Simulation summary

With DFT (r2SCAN), we obtain for the (107) facet of intermetallic Zr6Pd2Hg (space group I4/mmm) a work function of 3.75 eV.

Calculations on the (100) surface of YCoSi2 (space group Cmcm) (no spin) with DFT (r2SCAN) yield a work function of 4.20 eV.

With DFT (r2SCAN), we obtain for the (110) facet of intermetallic Zr6Pd2Zn (space group I4/mmm) a work function of 3.90 eV.

Calculations on the (31-5) facet of intermetallic WAl3 (space group C2/m) with DFT (r2SCAN) yield a work function of 4.52 eV.

Calculations on the (0001) surface of ZnRe3N6 (space group P63/mcm) with DFT (r2SCAN) yield a work function of 4.99 eV.

With DFT (r2SCAN), we obtain for the (010) facet of calcium cobalt silicide (CaCoSi2) (space group Cmcm) (NSP calculation) a work function of 2.65 eV.

With DFT (r2SCAN), we obtain for the (001) facet of intermetallic HfNiCu2 (space group Pmmn) (NSP calculation) a work function of 4.51 eV.

With r²SCAN+rVV10, we obtain for the (010) facet of CsZr4Si4Te4 (space group Cmmm) a work function of 1.03 eV.

Calculations on the (021) facet of intermetallic YPtAu2 (space group Pmmn) with DFT (r2SCAN) yield a work function of 4.17 eV.

Calculations on the (110) facet of orthorhombic BaNi2P4 (NSP calculation) with DFT (r2SCAN) yield a work function of 2.61 eV.

With DFT (r2SCAN), we obtain for the (11-20) facet of D019 Ni3Sn (NSP calculation) a work function of 4.27 eV.

Calculations on the (10-11) facet of intermetallic CoIr2 (space group P6_3/mmc) with DFT-LDA yield a work function of 5.56 eV.

Calculations on the (0001) facet of Zr3C2As2 (space group R-3m) with DFT (PBEsol) yield a work function of 5.47 eV.

With r²SCAN+rVV10, we obtain for the (001) facet of yttrium ruthenium telluride (Y5Ru4Te5) (space group P4/n) a work function of 2.64 eV.

With DFT (r2SCAN), we obtain for the (331) facet of Heusler HoPd2Pb a work function of 3.99 eV.

Calculations on the (331) facet of intermetallic PdSn2 (space group Fm-3m) with DFT (r2SCAN) yield a work function of 4.39 eV.

With DFT (r2SCAN), we obtain for the (0001) facet of tantalum indium carbide (Ta2InC) (space group R-3m) a work function of 4.04 eV.

With DFT (r2SCAN), we obtain for the (211) facet of intermetallic Ti2RuOs (space group Fm-3m) a work function of 3.70 eV.

With r²SCAN+rVV10, we obtain for the (331) surface of Ru2VGe (space group Fm-3m) a work function of 4.38 eV.

With DFT (r2SCAN), we obtain for the (101) facet of yttrium nickel rhodium antimonide (Y3Ni2RhSb3) (space group Pnma) (NSP calculation) a work function of 4.24 eV.

With DFT (PBEsol), we obtain for the (001) facet of lanthanum titanium nitride (LaTiN2) (space group P4/nmm) a work function of 2.71 eV.

With DFT (r2SCAN), we obtain for the (31-4) surface of Ac4Mg7Ge6 (space group C2/m) a work function of 3.37 eV.

With DFT (r2SCAN), we obtain for the (40-1) facet of thorium palladium germanide (Th3Pd2Ge4) (space group C2/m) a work function of 3.68 eV.

Calculations on the (021) facet of titanium digermanide (TiGe2) (space group Cmcm) with DFT (PBEsol) yield a work function of 4.60 eV.